| Formula | Symmetry | System | Functional | Remark | Result |
|---|---|---|---|---|---|
| Cr2SbTe | P-6m2 | +1.2% biaxial strain in the (0001) plane | r2SCAN+rVV10 | - | magnetic moment per atom 1.76 μB/atom |
| Ga2B2N3As | Pmm2 | - | LDA | - | electron band mass 0.28 m_0 |
| LaBiGa2O6 | P-3m1 | - | r²SCAN | - | cell volume per atom 13.8 Å³ per atom |
| Hf2VN3 | P-3m1 | - | PBEsol | - | cell volume per atom 10.4 Å³ per atom |
| V3S2 | R32 | - | LDA | - | cell volume per atom 13.5 Å³ per atom |
| Fe4CoPdNi2 | Amm2 | (001) in-plane biaxial strain of +4.5% | PBEsol | - | length of lattice vector a 4.322 angstrom; lattice parameter b 5.297 angstrom; unit-cell edge length c 8.444 angstrom; volumetric mass density 8.695 g/cm^3; mean nearest-neighbor separation 2.465 angstrom; shortest bond length from Fe to its first coordination sphere 2.459 angstrom |
| NbWTe4 | P-6m2 | - | LDA | doubtful: it includes the strain energy of another functional's geometry | heat of formation -0.26 eV atom⁻¹ |
| Al3GaN4 | Pm-3m | at p = 16 GPa | SCAN | doubtful; without LO-TO splitting | highest Γ-point phonon frequency 792 cm⁻¹ |
| Cd2SSe | P3m1 | - | HSE06 | - | theoretical minimum vertical band gap 1.461 eV |
| SrSeO3 | P21/m | - | PBEsol | - | theoretical minimum vertical band gap 3.628 eV |
| Hg2SSe | R-3m | - | rVV10 | - | lowest Γ-point phonon frequency excluding acoustic modes (imaginary reported as negative) -95.06 cm⁻¹ |
| FeMn2CSn | P4/mmm | - | PBEsol | - | magnetic moment per atom 0.57 μB/atom |
| ZrMoO5 | Pm | - | rSCAN | - | theoretical band gap Eg 1.05 eV |
| cubic perovskite SrTaO3 | Pm-3m | - | rev-vdW-DF2 | - | Hill shear modulus 88.48 GPa; VRH Young's modulus 230.0 GPa; elastic stiffness c11 391.0 GPa; elastic stiffness c12 91.93 GPa; elastic stiffness c44 61.38 GPa; Poisson's ratio νH in the Hill approximation 0.300 |
| Au | Fm-3m | - | WC | - | electronic density of states near the Fermi level (within about 0.2 eV) 0.283 states/eV per atom; average Fermi velocity 13.39 10⁵ m/s |
| Sr2SnPbO6 | Pmm2 | - | PBEsol | - | cell volume per atom 14.4 Å³ per atom |